First-principles data

r²SCAN+rVV10 gives a bilayer of GaSe-type In2SSe (Se-In-In-S from the bottom) on InSe with its upper layer shifted 7/12 of the cell's long diagonal from AbbA AbbA stacking (sites lettered from the bottom, anions in capitals, strained to a common lattice, AbbA BccB is at 1/3) (remark: not checked against measurements) a stacking energy relative to AbbA BccB of 9.81 meV per unit cell, an interlayer distance between facing atomic planes of 3.212 angstrom and a potential step (top vacuum minus bottom vacuum) of -172.9 mV.

PBEsol predicts that GdScO<sub>3</sub> perovskite ((001) film at -3% biaxial strain, space group P21/m, pseudocubic axes a ≤ b, single domain at 0 K and fixed strain) (remark: not checked against measurements) has an effective out-of-plane k value over ±1 MV/cm of 32.5, a field-induced polarization perpendicular to the film at 1 MV/cm of 2.79 μC/cm2 and a volumetric energy storage density (ESD) at 1 MV/cm applied across the film thickness of 1.39 J/cm³.

PBEsol predicts that δ-ZrH2 in Fm-3m (r2SCAN structure) (remark: the lattice has imaginary phonons at 295 K in one or more functionals) has an average Fermi velocity of 2.77 ×10⁵ m/s.

PBE0-D3(BJ)//ωB97X-D3(BJ) predicts that the gas-phase dissociation GaH2(NEt2) → GaH(NEt2) + H (remark: not checked against measurements) has a ΔE<sub>diss</sub>(0 K) of 3.32 eV.

PBE0-D3(BJ)//ωB97X-D3(BJ) predicts that the gas-phase oxidative addition Ru(dmbd)(CO)2 + H2 → RuH2(dmbd)(CO)2 (dmbd: 2,3-dimethylbutadiene) (remark: the same calculation in ωB97M-V missed its lab check on activation energies; a lower saddle may exist) has a TS enthalpy at 298 K relative to separated reactants (singlet pathway, step 2 of 2) of -50.3 kJ/mol.

r2SCAN predicts that Ca-doped wurtzite ZnO with Ca on 33.3% of cation sites (stress-free, one quasi-random Zn32Ca16O48 cell, single domain) (remark: not checked against measurements) has a stiffness coefficient C11 of 161 GPa, a stiffness coefficient C12 of 109 GPa, a stiffness coefficient C13 of 98 GPa, a stiffness coefficient C33 of 121 GPa and a stiffness coefficient C44 of 35 GPa.

r2SCAN predicts that the hop of a host Zr atom into an adjacent Zr vacancy in ZrAl in Cmcm (4.08 Å jump with fractional vector 0, 0.32, 0.5) (remark: not checked against measurements) has a forward hop barrier of 3.66 eV.

RPBE + defect scattering theory gives off-center substitutional Cl at the Co site in CoSi in P2<sub>1</sub>3 (remark: not checked against measurements; only the initial slope, as a whole at.% may add far less; may not be converged with the cell's size) a residual resistivity per atomic percent in the dilute limit of 1940 μΩ cm per at.%.

HSE06 on r²SCAN+rVV10 geometries predicts that a free-standing (011) slab of polar orthorhombic (Pca21) ZrO<sub>2</sub> with 4 cation layers (polar axis c, with 1 × (OH⁻ added on the positive face and H⁺ added on the negative face) per 38 Å² cell) (remark: not checked against measurements; sensitive to the arrangement of H; the k-mesh can miss a band edge) has an electron affinity (EA) based on the bulk conduction band edge, on the face with positive polarisation charge of 2.46 eV and a χ (bulk CBM, P⁻ surface) of 1.29 eV.

PBE0-D3(BJ)/SMD//B3LYP-D4 predicts that the aqueous reaction H2O + Si(GeH3)2(SiH3)(SiH2OH) → SiH2(OH)2 + SiH(GeH3)2(SiH3) (undissociated molecules at 1 mol/L in pure water, no explicit solvent) (remark: checked against only a few measurements) has a change in Gibbs energy on reaction at 25 °C of -81.3 kJ/mol.

r²SCAN on HSE06 geometries predicts that an oxygen–silicon divacancy (V<sub>O</sub>–V<sub>Si</sub>) in Si<sub>2</sub>N<sub>2</sub>O in Cmc2<sub>1</sub> (charge -1, spin 1/2, about C1 symmetry, nucleus: N with 2 Si at 1.63 Å, 3.05 Å from the atom with the most spin) has a local spin population from Voronoi analysis of 0.053 electrons.

B3LYP-D4/C-PCM gives the second intermediate in the aqueous cleavage of the Ge-Ge bond of Ge(OH)2-Ge on an edge of a ten-atom cage cut from germanium and capped with H, as on a (100) face (a cluster model of germanium) by HF (3 further explicit waters, etchant at 1 mol/L, associative path; at this point: with the bond broken and a new group on the center) a distance between the central Ge and the leaving Ge of 4.237 angstrom, a Ge–F bond distance (new bond) of 1.802 angstrom and a bond angle between the newly attached and departing groups of 92 deg.